Calculated properties

1. NbV5C3 in P31m, No. 157: PBEsol formation energy per atom -0.50 eV per atom
2. CoNi5Cu10 in Cmmm, No. 65: TM (remark: doubtful: it includes the strain energy of another functional's geometry) formation energy per atom 0.06 eV per atom
3. Sr2Ti3O8 in C2/m, No. 12: RPA@r2SCAN formation energy per atom -3.30 eV per atom
4. Re3S3Se2Te in Cm: PET-OMat-S (machine-learned potential) (remark: doubtful: it includes the strain energy of another functional's geometry) formation energy per atom -0.18 eV per atom
5. Ba2Ti2SnO8 in C2/m, No. 12: PBEsol formation energy per atom -2.79 eV per atom
6. Au5Cu4Ge2Sb in P3m1, No. 156: PBEsol formation energy per atom 0.05 eV per atom
7. Fe14CoNi in I4/mmm, No. 139: SCAN+rVV10 (remark: doubtful: it includes the strain energy of another functional's geometry) formation energy per atom -0.07 eV per atom
8. Y3AsO6 in R-3, No. 148: HSE06 (remark: doubtful: it includes the strain energy of another functional's geometry) formation energy per atom -3.00 eV per atom
9. Li3N in Cmcm: r2SCAN formation energy per atom -0.49 eV per atom [measured: Li3N (P6/mmm): formation enthalpy -164.6 kJ/mol (298 K)]
10. BAl3P3As in P3m1: PBEsol+D3 formation energy per atom -0.28 eV per atom
11. YAgGa in C2/m, No. 12: r2SCAN formation energy per atom -0.56 eV per atom
12. In5Al3P4Sb4 in R3m: mBEEF (remark: doubtful: it includes the strain energy of another functional's geometry) formation energy per atom -0.27 eV per atom
13. HgClI in P21/m, No. 11: r2SCAN-L (remark: doubtful: it includes the strain energy of another functional's geometry) formation energy per atom -0.60 eV per atom
14. La6Al2NO in Fm-3m, No. 225: revTPSS (remark: doubtful: it includes the strain energy of another functional's geometry) formation energy per atom -1.08 eV per atom
15. Pb2SnSiP4 in I-4: SOGGA11 (remark: doubtful: it relaxed to a cell whose proportions differ from the given one's by over 8%) formation energy per atom -0.03 eV per atom
16. MoPt3 in R-3m, No. 166: r2SCAN+rVV10 formation energy per atom -0.18 eV per atom
17. FePt9Cu2 in P4/mmm: PBEsol formation energy per atom -0.14 eV per atom
18. SnP in Cmc21, No. 36: rev-vdW-DF2 formation energy per atom 0.05 eV per atom
19. CdHg2Zn2Se5 in R3m, No. 160: MACE-MPA-0+D3(BJ) (machine-learned potential) formation energy per atom -0.44 eV per atom
20. Cu2HgSiSTe3 in Cm, No. 8: r2SCAN formation energy per atom -0.22 eV per atom
21. TaAl6 in C2/m, No. 12: PET-OMAD-S (machine-learned potential) formation energy per atom -0.09 eV per atom
22. HfPdAgAl in P-43m: revTPSS (remark: doubtful: it includes the strain energy of another functional's geometry) formation energy per atom -0.48 eV per atom
23. AuAlSe2 in I-42d, No. 122: PBEsol formation energy per atom -0.44 eV per atom
24. H8N2ClF in F-43m, No. 216: WC formation energy per atom -0.94 eV per atom